| Compound | Symmetry | Theory | Result |
|---|---|---|---|
| Ca2ScPd4Ga3 | P-4m2 | r2SCAN | d$_{NN}$(Pd–Ga) 2.51 Å; d$_{NN}$(Sc–Pd) 2.67 Å; d$_{NN}$(Ca–Ga) 3.19 Å |
| LaSc2Ga6 | P6/mmm | r2SCAN | minimum Ga–Ga interatomic distance 2.35 Å; d$_{NN}$(Sc–Ga) 3.14 Å; d$_{NN}$(La–Ga) 3.18 Å |
| Ta$_{2}$Cr$_{4}$Zn$_{3}$N$_{3}$ | C2/c | r2SCAN | d$_{NN}$(Cr–N) 1.95 Å; d$_{NN}$(Ta–N) 2.22 Å; minimum Zn–Zn interatomic distance 2.51 Å |
| Re$_{6}$CoPd | P$\bar{6}$m2 | r2SCAN | minimum Re–Re interatomic distance 2.64 Å; d$_{NN}$(Re–Co) 2.70 Å; d$_{NN}$(Re–Pd) 2.72 Å |
| MnRh$_{4}$Zn$_{5}$ | C2/m | r2SCAN | d$_{NN}$(Rh–Zn) 2.52 Å; d$_{NN}$(Mn–Zn) 2.59 Å |
| Ca$_{2}$Pd$_{6}$As | C2/m | r2SCAN | d$_{NN}$(Pd–As) 2.43 Å; d$_{NN}$(Ca–Pd) 2.95 Å |
| CuZnSi$_{4}$O$_{10}$ | P4/ncc | r²SCAN+U | d$_{NN}$(Si–O) 1.61 Å; d$_{NN}$(Cu–O) 1.97 Å; d$_{NN}$(Zn–O) 2.10 Å |
| SrPb$_{2}$S$_{3}$ | Immm | r²SCAN+rVV10 | d$_{NN}$(Pb–S) 2.98 Å; d$_{NN}$(Sr–S) 2.98 Å |